Computed values

gas-phase reaction ScCp2I → ScCp2 + I by a collision-limit estimate on CCSD(T)//PBE0-D3(BJ) (remark: not checked against measurements) => log10 of an upper bound on the high-pressure rate constant in s⁻¹ (200 °C) -23.5, log10 of an upper bound on the high-pressure rate constant in s⁻¹ (300 °C) -16.5, log10 of an upper bound on the high-pressure rate constant in s⁻¹ (400 °C) -11.6
the gas-phase reaction LaEt3 → LaEt2 + Et by a collision-limit estimate on ωB97M(2)//PBE0-D3(BJ) (remark: not checked against measurements) => log10 of an upper bound on the high-pressure rate constant in s⁻¹ (200 °C) -8.7, log10 of an upper bound on the high-pressure rate constant in s⁻¹ (300 °C) -3.6, log10 of an upper bound on the high-pressure rate constant in s⁻¹ (400 °C) -0.1